Computed values

ZrPtS3Se in Pm, No. 6 | rev-vdW-DF2 | calculated band gap E_g: 0.6 eV
ilmenite-type CuVO3 in R-3, No. 148, +4.5% axial strain along [0001] at fixed cross-section | HSE06 | calculated band gap E_g: 1.5 eV
TiMnFePt in Pmmm | PBEsol+DMFT | largest local d moment surviving at long times in the paramagnet: 3.184 μB | largest unscreened (instantaneous) d-shell local moment: 3.424 μB
Li5CuO2Te in P4/mmm, No. 123 | PBEsol | modulus of rigidity (Hill average): 21.80 GPa | Young's modulus (Voigt–Reuss–Hill average): 56.84 GPa | elastic tensor component C11: 85.05 GPa | elastic tensor component C12: 18.78 GPa | elastic tensor component C13: 37.56 GPa
B5AlN4P2 in R3, -0.5% biaxial strain in the (0001) plane | r²SCAN | harmonic mean of the directional hole effective masses: 0.789 m₀ | E(ε) − E(0): 1.026 meV per atom | average in-plane stress (tensile positive): -3.433 GPa
Ti4NiAg in P4/mmm, No. 123, ε_biax = -1% in the (110) plane | r²SCAN | a-axis lattice constant: 2.973 Å | length of lattice vector c: 10.62 Å | mass density: 6.330 g/cm³ | mean nearest-neighbour (NN) spacing: 2.686 Å | shortest Ti–neighbor distance in the first coordination shell: 2.576 Å | longest Ti bond length in the first coordination shell: 3.039 Å
PbMgSeTe in Pmn2_1, No. 31 | HSE06 | formation energy: -0.8 eV/atom
K2MnCl4Br2 in I4/mmm, No. 139, [001] axis strained uniaxially by +2.4% | DD-r2SCANH | maximum site-projected spin moment: 3.424 μB
Na2ZnSiTe4 in I-4 | PET-OMat-S (machine-learned potential) | modulus of rigidity (Hill average): 8.12 GPa | Young's modulus (Voigt–Reuss–Hill average): 21.69 GPa | elastic tensor component C11: 45.48 GPa | elastic tensor component C12: 15.83 GPa | elastic tensor component C13: 18.96 GPa | elastic tensor component C33: 19.79 GPa
PbO2 (lead(IV) oxide) in Pnma, No. 62, ε_biax = +1.5% in the (010) plane | r²SCAN | a-axis lattice constant: 8.222 Å | unit-cell edge length b: 3.483 Å | length of lattice vector c: 5.727 Å | mass density: 9.687 g/cm³ | mean nearest-neighbour (NN) spacing: 2.225 Å | shortest Pb–neighbor distance in the first coordination shell: 2.204 Å; vs experiment: unstrained PbO2 (plattnerite, P42/mnm): density = 9.63 g/cm³ (calculated from unit cell)
Ba2ZnSeO6 in R-3m | PBEsol | CBM effective mass: 0.31 m₀
Mn2CoN in P-6m2, No. 187 | PBEsol+DMFT | largest local d moment surviving at long times in the paramagnet: 0.796 μB | largest unscreened (instantaneous) d-shell local moment: 2.172 μB | quasiparticle mass renormalization: 1.980